Simulation summary

[GGA-PBEsol] Sn4SSe2Te (P2/m): K0 = 54 GPa
[GGA-PBEsol] CsNaAsH (P3m1): K0 = 15 GPa
[PET-OMAD-S (machine-learned potential)] SrYAl4 (F-43m): K0 = 61 GPa
[MACE-MPA-0 (machine-learned potential)] LaAuS2 (Pmma, orthorhombic): K0 = 49 GPa
[GGA-PBEsol] Ba2AlNbO6 (P4/mmm): K0 = 169 GPa
[MACE-MPA-0 (machine-learned potential)] Ti2WAl5 (Pmm2): K0 = 145 GPa
[SevenNet-l3i5 (machine-learned potential)] MgLa2YN (P4/mmm, tetragonal): K0 = 51 GPa
[HSE] ordered Ta0.25Nb0.75B (Cm, monoclinic): K0 = 291 GPa
[PET-OMat-S (machine-learned potential)] Hf2ZrIn9 (Fmmm, orthorhombic): K0 = 66 GPa
[GGA-PBEsol] CaLa2PtO (P4/mmm, tetragonal): K0 = 83 GPa
[HSE] GeSi3C3Sn (R3m, rhombohedral): K0 = 137 GPa
[PET-OMat-S (machine-learned potential)] RhAlF6 (R-3, rhombohedral): K0 = 46 GPa
[SevenNet-l3i5 (machine-learned potential)] YNi3Cu2 (P6/mmm, hexagonal): K0 = 134 GPa
[SevenNet-0 (machine-learned potential)] ordered Mg0.25Cd0.25Zn0.5Se (P-42m, tetragonal): K0 = 51 GPa
[GGA-PBEsol] ordered Cd0.4Mg0.6S0.6Se0.4 (Imm2, orthorhombic): K0 = 55 GPa
[rigid-ion Morse (force field)] BaAl2Ge2O8 (P-3, trigonal): K0 = 70 GPa
[GGA-PBEsol] MnPbAl2 (I4/mmm): K0 = 64 GPa
[GGA-PBEsol] Pt3S2O2Te2 (Cm): K0 = 77 GPa
[r²SCAN] Sc2WB6 (P6/mmm, hexagonal): K0 = 245 GPa
[SevenNet-0+D3(BJ) (machine-learned potential)] Cs3Rb2AuSb2 (R-3m, rhombohedral): K0 = 13 GPa
[GGA-PBEsol] Mo2BC (Amm2): K0 = 343 GPa
[PET-MAD-S 1.6 (machine-learned potential)] ordered Cu3In0.5Ga0.5 (P-6m2, hexagonal): K0 = 118 GPa
[GGA-PBEsol] KLi2P (R3m, rhombohedral): K0 = 24 GPa
[DFT-LDA] HgAt2 (P42/nmc, tetragonal): K0 = 19 GPa
[MACE-MPA-0 (machine-learned potential)] ordered Ta0.5Nb0.5As0.5P1.5 (Cm, monoclinic): K0 = 161 GPa
[SevenNet-l3i5 (machine-learned potential)] ScTaO4 (C2/m, monoclinic): K0 = 163 GPa
[PET-OMAD-S (machine-learned potential)] TiAl (Pnma): K0 = 108 GPa; vs experiment: TiAl (γ, P4/mmm): bulk modulus 110 GPa (298 K)
[PET-MAD-S 1.6 (machine-learned potential)] YRh2Sn (I4/mmm, tetragonal) (remark: doubtful: it relaxed to a cell whose proportions differ from the given one's by over 8%): K0 = 143 GPa
[GGA-PBEsol] Li2ZnSiSe2S2 (C2, monoclinic): K0 = 43 GPa
[r2SCAN+rVV10] ZrNbSe4 (P2/m, monoclinic): K0 = 39 GPa
[LC-ωPBE] Ca2BiIO6 (R3, rhombohedral): K0 = 65 GPa
[SevenNet-0 (machine-learned potential)] Pb3TeO4I2 (Amm2, orthorhombic): K0 = 32 GPa